DFT results

According to DD-RSH-CAM, Li on Sr's site in Sr3Sc2O6 (I4/mmm) (site 4e at 0 0 0.18) (remark: further charges may be stable) has a transition level ε(+/-) measured from the VBM of 1.53 eV and a transition level ε(+/-) measured down from the CBM of 3.99 eV.

At the DFT-HSE06 level, interstitial Sb in InAlSb2 (P-4m2) (remark: further charges may be stable) shows a transition level ε(3+/+) measured from the VBM of 0.04 eV, a transition level ε(3+/+) measured down from the CBM of 1.22 eV, a transition level ε(+/0) measured from the VBM of 0.58 eV, a donor ionization energy (+/0) of 0.68 eV, an acceptor ionization energy (0/-) of 0.75 eV and a transition level ε(0/-) measured down from the CBM of 0.51 eV.

According to r2SCAN with HSE06 band edges, a vacancy on the In sublattice (VIn) in AlCu$_{2}$InSe$_{4}$ (I-42m, No. 121) (remark: further charges may be stable) has a transition level ε(+/-) measured from the VBM of 0.10 eV, a transition level ε(+/-) measured down from the CBM of 1.07 eV, a transition level ε(-/2-) measured from the VBM of 0.40 eV, a transition level ε(-/2-) measured down from the CBM of 0.78 eV, a transition level ε(2-/3-) measured from the VBM of 0.83 eV and a transition level ε(2-/3-) measured down from the CBM of 0.35 eV.

At the DFT-HSE06 level, V on Zn's site in Ba2ZnSb2 (Ibam) shows a transition level ε(+/0) measured from the VBM of 0.35 eV and a donor ionization energy (+/0) of 0.45 eV.

At the r2SCAN with HSE06 band edges level, Sr vacancy in SrAgAsO4 (Cmcm) (remark: further charges may be stable) shows an acceptor ionization energy (0/-) of 0.78 eV, a transition level ε(0/-) measured down from the CBM of 2.34 eV, a transition level ε(-/2-) measured from the VBM of 1.03 eV and a transition level ε(-/2-) measured down from the CBM of 2.10 eV.

At the r2SCAN with HSE06 band edges level, Mg replacing Cu (MgCu) in CuHfInS$_{4}$ (Imma, No. 74) (remark: further charges may be stable) shows a transition level ε(+/0) measured from the VBM of 1.29 eV and a donor ionization energy (+/0) of 0.01 eV.

At the PBE0 level, Ge vacancy in α-quartz GeO2 (P3121) (remark: v_Ge(-4) may not be converged; v_Ge can rearrange into a lower defect) shows a transition level ε(2-/4-) measured from the VBM of 4.99 eV.

At the DFT-HSE06 level, F vacancy in C32H22F10N2O6 (P-1) (site 2i at 0.4 0.01 0.69) shows a transition level ε(+/0) measured from the VBM of 0.88 eV, a donor ionization energy (+/0) of 2.66 eV, an acceptor ionization energy (0/-) of 2.18 eV and a transition level ε(0/-) measured down from the CBM of 1.36 eV.

At the DFT-HSE06 level, the Mg self-interstitial (Mg$_{i}$) in CdMgO$_{2}$ (Cm, No. 8) (remark: further charges may be stable) shows a transition level ε(2+/+) measured from the VBM of 2.17 eV, a transition level ε(2+/+) measured down from the CBM of 0.25 eV, a transition level ε(+/0) measured from the VBM of 2.36 eV and a donor ionization energy (+/0) of 0.06 eV.

At the r2SCAN+rVV10 with HSE06 band edges level, a vacancy on the Ag sublattice (VAg) in AgCuSiTe$_{4}$Zn (I-4, No. 82) shows an acceptor ionization energy (0/-) of 0.04 eV and a transition level ε(0/-) measured down from the CBM of 0.94 eV.

At the DD-RSH-CAM level, Ta at an interstitial site (Ta$_{i}$) in galena (lead sulphide) (remark: further charges may be stable) shows a transition level ε(2+/+) measured from the VBM of 0.57 eV, a transition level ε(2+/+) measured down from the CBM of 0.00 eV, a transition level ε(+/0) measured from the VBM of 0.57 eV and a donor ionization energy (+/0) of 0.00 eV.

According to DD-RSH-CAM, Sn replacing Bi (SnBi) in BiLuO$_{3}$ (Pnma, No. 62) has a transition level ε(+/-) measured from the VBM of 2.58 eV and a transition level ε(+/-) measured down from the CBM of 1.91 eV.